compound & space group & system & theory & result \\
\hline
ScZrPd14 & P4/mmm & - & DFT (r2SCAN) & ΔHf -0.4 eV per atom \\
LaRh6In5 & Cmmm & - & DFT (r2SCAN) & Rh–In nearest-neighbor distance 2.75 Å; La–Rh nearest-neighbor distance 2.91 Å \\
RaAc2MnS5 & I4/mcm & - & r2SCAN+rVV10 & electric field gradient (EFG) Vzz at actinium nuclei -10.6 ×10²¹ V/m²; EFG asymmetry parameter η at the Ac site 0.01 \\
Y2HgS4 & Fd-3m & - & hybrid DFT (HSE06) & computed minimum vertical gap between the valence and conduction bands 1.25 eV; computed Eg^SOC 1.22 eV; computed smallest direct gap including spin–orbit coupling (SOC) 1.22 eV \\
Zr6O & P-31m & - & DFT (r2SCAN) & electric field gradient (EFG) Vzz at zirconium nuclei -3.99 ×10²¹ V/m²; EFG asymmetry parameter η at the Zr site 0.92; size of the Zr NMR quadrupolar coupling CQ 17.0 MHz; highest nuclear quadrupole resonance frequency of zirconium 4.55 MHz; electric field gradient (EFG) Vzz at oxygen nuclei -0.28 ×10²¹ V/m²; EFG asymmetry parameter η at the O site 0.00 \\
Cs3RbNa2Bi2 & P3m1 & - & r2SCAN+rVV10 & electric field gradient (EFG) Vzz at rubidium nuclei -0.74 ×10²¹ V/m²; EFG asymmetry parameter η at the Rb site 0.00; size of the Rb NMR quadrupolar coupling CQ 2.40 MHz; highest nuclear quadrupole resonance frequency of rubidium 1.20 MHz \\
GaHfTe & P4/nmm & - & DFT (r2SCAN) & average QTAIM charge of Ga -0.55 e; average QTAIM charge of Hf 1.51 e; average QTAIM charge of Te -0.97 e \\
Gd3ReO8 & P21/c & - & r2SCAN shifted to the HSE06 gap & n (E ∥ c, λ = 589 nm) 2.47; index of refraction for 589 nm light polarized perpendicular to the bc-plane 2.50; real part of the refractive index for E ∥ b at 589 nm 2.52 \\
La2Pt2O7 & Fd-3m & - & DFT (r2SCAN) & mean La Bader volume 17.4 Å^3; mean Pt Bader volume 13.4 Å^3; mean O Bader volume 12.1 Å^3 \\
Sc2WMoC3 & Cm & - & DFT (r2SCAN) & R(450 nm) 38 %; R(550 nm) 46 %; R(633 nm) 48 %; R(650 nm) 49 % \\
YTe2Se & Cmcm & - & r2SCAN+rVV10 & ΔHf -1.2 eV per atom \\
BaSrCu2Se2F2 & P4mm & - & DFT (r2SCAN) & mean Ba Bader volume 23.8 Å^3; mean Sr Bader volume 17.3 Å^3; mean Cu Bader volume 14.0 Å^3; mean Se Bader volume 28.2 Å^3; mean F Bader volume 14.3 Å^3 \\
Sc3Au4Ga2 & C2/m & - & DFT (r2SCAN) & gallium 4p occupation number per atom 2.7; occupied Ga 4p band center relative to the Fermi level -3.20 eV \\
IrSiS & P21 & recoil-free γ-ray resonance absorption by iridium-193 & DFT (r2SCAN) & average isomer shift relative to Ir metal 0.18 mm/s \\
MnAs2O7 & P21 & - & r2SCAN+U & mean Mn Bader volume 6.6 Å^3; mean As Bader volume 7.7 Å^3; mean O Bader volume 15.2 Å^3 \\
BaSn(OH)6 & P21/c & - & DFT (r2SCAN) & B0 44 GPa \\
C11H21AuCl4N2 & Cmc21 & - & r2SCAN+rVV10 & conduction-band effective mass 2.10 mₑ \\
Cu2VTe3 & C2/m & - & hybrid DFT (HSE06) & computed bandgap 0.0 eV \\
CsHo2Ag3Te5 & Cmcm & - & r2SCAN+rVV10 & centroid of the occupied Te 5s PDOS (E_VBM = 0) -11.22 eV; tellurium 5p occupation number per atom 4.8; centroid of the occupied Te 5p PDOS (E_VBM = 0) -2.60 eV \\
BaCl2·H2O & Pnma & - & DFT (r2SCAN) & electric field gradient (EFG) Vzz at barium nuclei -5.44 ×10²¹ V/m²; EFG asymmetry parameter η at the Ba site 0.64; size of the Ba NMR quadrupolar coupling CQ 31.1 MHz; highest nuclear quadrupole resonance frequency of barium 16.5 MHz; electric field gradient (EFG) Vzz at oxygen nuclei -14.2 ×10²¹ V/m²; EFG asymmetry parameter η at the O site 0.81 \\
Nb5GeB2 & I4/mcm & - & DFT (r2SCAN) & bare intraband plasma frequency ħω_p 3.11 eV; minimum unscreened plasma energy over polarizations 3.00 eV; first (lowest) plasmon energy 21.30 eV; solar absorptance αs (opaque) 45 %; visible transmittance T_vis at a film thickness of 10 nm 21 %; bandwidth of hyperbolic dispersion 0.00 eV \\
Zr4RhC2 & Cmcm & - & DFT (r2SCAN) & electronic DOS at the Fermi energy 0.39 per eV per atom \\
YMgNi2Ge2 & P-3m1 & - & DFT (r2SCAN) & electronic DOS at the Fermi energy 0.49 per eV per atom \\
Ca2MnAlSe5 & Cmc21 & - & DFT (r2SCAN) & product of resistivity and electron mean free path along the least favourable axis 92.9 ×10⁻¹⁶ Ω m²; transport spin polarization Pt 100 % \\
SrNi2RuGa4 & R-3m & - & DFT (r2SCAN) & electric field gradient (EFG) Vzz at strontium nuclei -0.18 ×10²¹ V/m²; EFG asymmetry parameter η at the Sr site 0.00; size of the Sr NMR quadrupolar coupling CQ 1.33 MHz; highest nuclear quadrupole resonance frequency of strontium 0.222 MHz; electric field gradient (EFG) Vzz at nickel nuclei -0.46 ×10²¹ V/m²; EFG asymmetry parameter η at the Ni site 0.00 \\
LaSc2In3 & P4/mmm & - & DFT (r2SCAN) & absorption cross section per unit volume of a small sphere in water from 400 to 700 nm 17 μm²/μm³; absorption cross section per unit volume of a small sphere in water from 700 to 1350 nm 4.4 μm²/μm³ \\
MgSbF5 & P21/c & - & DFT (r2SCAN) & computed smallest direct gap including spin–orbit coupling (SOC) 4.67 eV \\
Sr6RhIr & C2/m & - & r2SCAN+rVV10 & product of resistivity and electron mean free path along the least favourable axis 42.1 ×10⁻¹⁶ Ω m² \\
SrSi(PO4)2 & C2/m & - & DFT (r2SCAN) & silicon 3p occupation number per atom 1.0; centroid of the occupied Si 3p PDOS (E_VBM = 0) -7.27 eV; phosphorus 3p occupation number per atom 1.1; centroid of the occupied P 3p PDOS (E_VBM = 0) -5.52 eV; oxygen 2p occupation number per atom 5.1; centroid of the occupied O 2p PDOS (E_VBM = 0) -3.08 eV \\
Sr3In & P4/mmm & - & DFT (r2SCAN) & saturation magnetic polarisation Js 0.015 T; P(EF) 18 % \\
KCuCrSe3 & P21/m & - & DFT (r2SCAN) & magnetization M 0.4 Bohr magnetons per atom \\
Y7Ga2Te2 & Imm2 & - & DFT (r2SCAN) & average QTAIM charge of Y 1.23 e; average QTAIM charge of Ga -2.59 e; average QTAIM charge of Te -1.73 e \\